Calculated properties

We ran HSE on Mg2SrAs2 (P63/mmc, #194) and found that its HSE06 hole complexity factor is 9.7, its HSE06 hole effective mass along the lightest direction is 0.15 m₀, its largest principal hole effective mass (HSE06) is 3.90 m₀, its smallest HSE06-calculated vertical energy distance from the hole band to the next band near the VB edge is 0.02 eV, its assured N_v*K* for holes (HSE06) is 9.7 and its assured HSE06 hole DOS effective mass is 1.88 m₀.
When Be3MgSe4 (Amm2, #38) is calculated with HSE, the HSE06 hole complexity factor is 1.3, the HSE06 hole effective mass along the lightest direction is 0.32 m₀, the largest principal hole effective mass (HSE06) is 2.37 m₀, the smallest HSE06-calculated vertical energy distance from the hole band to the next band near the VB edge is 0.09 eV, the assured N_v*K* for holes (HSE06) is 1.3 and the assured HSE06 hole DOS effective mass is 0.78 m₀.
We ran HSE on AlInP2 (Pmn21, #31) and found that its HSE06 hole complexity factor is 4.1, its HSE06 hole effective mass along the lightest direction is 0.19 m₀, its largest principal hole effective mass (HSE06) is 18.14 m₀, its smallest HSE06-calculated vertical energy distance from the hole band to the next band near the VB edge is 0.11 eV, its assured N_v*K* for holes (HSE06) is 4.1 and its assured HSE06 hole DOS effective mass is 1.16 m₀.
We ran HSE on AlGa7Sb8 (F-43m, #216) and found that its HSE06 hole complexity factor is 1.9, its HSE06 hole effective mass along the lightest direction is 0.29 m₀, its largest principal hole effective mass (HSE06) is 0.29 m₀, its smallest HSE06-calculated vertical energy distance from the hole band to the next band near the VB edge is 0.00 eV, its assured N_v*K* for holes (HSE06) is 1.9 and its assured HSE06 hole DOS effective mass is 0.44 m₀.
We ran HSE on ZnMg23Sb4As4N8 (P4/mmm, #123) and found that its HSE06 hole complexity factor is 1.4, its HSE06 hole effective mass along the lightest direction is 0.36 m₀, its largest principal hole effective mass (HSE06) is 0.72 m₀, its smallest HSE06-calculated vertical energy distance from the hole band to the next band near the VB edge is 0.03 eV, its assured N_v*K* for holes (HSE06) is 1.4 and its assured HSE06 hole DOS effective mass is 0.52 m₀.
When AlBe2CuTe4 (I-4, #82) is calculated with HSE, the HSE06 hole complexity factor is 1.8, the HSE06 hole effective mass along the lightest direction is 0.43 m₀, the largest principal hole effective mass (HSE06) is 0.45 m₀, the smallest HSE06-calculated vertical energy distance from the hole band to the next band near the VB edge is 0.01 eV, the assured N_v*K* for holes (HSE06) is 1.8 and the assured HSE06 hole DOS effective mass is 0.65 m₀.
When Ga8SbAs7 (F-43m, #216) is calculated with HSE, the HSE06 hole complexity factor is 1.9, the HSE06 hole effective mass along the lightest direction is 0.36 m₀, the largest principal hole effective mass (HSE06) is 0.36 m₀, the smallest HSE06-calculated vertical energy distance from the hole band to the next band near the VB edge is 0.00 eV, the assured N_v*K* for holes (HSE06) is 1.9 and the assured HSE06 hole DOS effective mass is 0.54 m₀.
When ZnMg2Te3 (Imm2, #44) is calculated with HSE, the HSE06 hole complexity factor is 1.5, the HSE06 hole effective mass along the lightest direction is 0.61 m₀, the largest principal hole effective mass (HSE06) is 0.86 m₀, the smallest HSE06-calculated vertical energy distance from the hole band to the next band near the VB edge is 0.02 eV, the assured N_v*K* for holes (HSE06) is 1.5 and the assured HSE06 hole DOS effective mass is 0.94 m₀.
We ran HSE on AlCuTeS (I212121, #24) and found that its HSE06 hole complexity factor is 0.9, its HSE06 hole effective mass along the lightest direction is 0.39 m₀, its largest principal hole effective mass (HSE06) is 1.10 m₀, its smallest HSE06-calculated vertical energy distance from the hole band to the next band near the VB edge is 0.18 eV, its assured N_v*K* for holes (HSE06) is 0.9 and its assured HSE06 hole DOS effective mass is 0.50 m₀.
When Be2SeS (Pmn21) is calculated with HSE, the HSE06 hole complexity factor is 1.4, the HSE06 hole effective mass along the lightest direction is 0.25 m₀, the largest principal hole effective mass (HSE06) is 1.42 m₀, the smallest HSE06-calculated vertical energy distance from the hole band to the next band near the VB edge is 0.26 eV, the assured N_v*K* for holes (HSE06) is 1.4 and the assured HSE06 hole DOS effective mass is 0.64 m₀.
When MgPH (P21/m) is calculated with HSE, the HSE06 hole complexity factor is 3.3, the HSE06 hole effective mass along the lightest direction is 0.47 m₀, the smallest HSE06-calculated vertical energy distance from the hole band to the next band near the VB edge is 0.00 eV, the assured N_v*K* for holes (HSE06) is 3.3 and the assured HSE06 hole DOS effective mass is 1.87 m₀.
When zinc-blende AlP (F-43m) is calculated with HSE, the HSE06 hole complexity factor is 3.5, the HSE06 hole effective mass along the lightest direction is 0.68 m₀, the largest principal hole effective mass (HSE06) is 0.68 m₀, the smallest HSE06-calculated vertical energy distance from the hole band to the next band near the VB edge is 0.00 eV, the assured N_v*K* for holes (HSE06) is 3.5 and the assured HSE06 hole DOS effective mass is 1.58 m₀.
When In7Te10 (R32, #155) is calculated with HSE, the HSE06 hole complexity factor is 0.9, the HSE06 hole effective mass along the lightest direction is 1.12 m₀, the largest principal hole effective mass (HSE06) is 2.76 m₀, the smallest HSE06-calculated vertical energy distance from the hole band to the next band near the VB edge is 0.03 eV, the assured N_v*K* for holes (HSE06) is 0.9 and the assured HSE06 hole DOS effective mass is 1.72 m₀.